r²SCAN run on Ba2MoO5 [P4mm] finished: formation energy = -2.7 eV/atom
r²SCAN run on KAuAl2Te3Se [I41/acd], temperature: 300 finished: lattice thermal conductivity along c at 300 K by the Boltzmann equation in r2SCAN = 0.33 W/(m K)
r²SCAN run on (11-1)-oriented Zn2I5Cl surface [C2/c] (remark: perhaps lowered by a distortion) finished: surface energy = 0.1 J/m2
r2SCANh, of the electrons alone, at long wavelengths run on Al2GeTe [I-42d] finished: birefringence = 0.025, refractive index = 3.093
r²SCAN run on In6ReO12 [R-3] (remark: the magnetic order is undecided) finished: magnetic moment = 0.1 μB/atom
HSE run on Cs2PtI6 [Fm-3m], carriers: holes finished: hole mass in HSE06, in the lightest direction = 1.43 mₑ, hole mass in HSE06, in the heaviest direction = 1.43 mₑ, density-of-states mass of the holes in HSE06 = 2.58 mₑ, assured density-of-states mass of the holes in HSE06 = 2.58 mₑ, complexity factor of the holes in HSE06 = 2.4, assured complexity factor of the holes in HSE06 = 2.4
HSEsol run on Li4MgPtS4 [C2/m] finished: calculated least direct gap = 2.81 eV, calculated band gap with spin-orbit coupling = 2.21 eV, density = 3.57 g/cm³, energy above competing phases = 123 meV/atom
r2SCAN+U run on (10-14)-oriented Ni4V2O9 surface [P-3c1] (remark: may be polar) finished: surface energy = 1.2 J/m2